We ran r2SCAN meta-GGA on the titanium molybdenum nitride Ti21Mo7N30 (P-31m, trigonal) and found that its ΔHf is -1.51 eV/atom. We ran r2SCAN+rVV10 on SnNbS2 (R-3m) and found that its ΔHf is -0.91 eV/atom. We ran r2SCAN meta-GGA on the magnesium cadmium oxide MgCd3O4 (Cmmm, orthorhombic) and found that its ΔHf is -1.62 eV/atom. When the strontium aluminum germanide Sr5Al5Ge (P-6m2, hexagonal) is calculated with r2SCAN+rVV10, the ΔHf is -0.37 eV/atom. When the scandium zirconium boride ScZr2B6 (R-3m, rhombohedral) is calculated with r2SCAN meta-GGA, the ΔHf is -1.02 eV/atom. We ran r2SCAN meta-GGA on GdHf6TaO16 (P1) and found that its ΔHf is -3.69 eV/atom. We ran r2SCAN meta-GGA on the lithium bismuth selenide LiBiSe2 (Fd-3m, cubic) and found that its ΔHf is -0.82 eV/atom. When the lanthanum gallium carbide LaGaC6 (P6/mmm, hexagonal) is calculated with r2SCAN+D4, the ΔHf is -0.23 eV/atom. When the chromium aluminum silicide CrAlSi (Fdd2, orthorhombic) is calculated with r2SCAN meta-GGA, the ΔHf is -0.18 eV/atom. When CdN6Sb2Zn3 (P2_1, monoclinic) is calculated with r2SCAN+rVV10, the ΔHf is 0.05 eV/atom. When the hafnium nitride Hf7N8 (R-3m, rhombohedral) is calculated with r2SCAN+rVV10, the ΔHf is -1.90 eV/atom. When Bi2La2NiO24Sr4Ta4Zn3 (P-1, triclinic) is calculated with r2SCAN meta-GGA, the ΔHf is -2.74 eV/atom.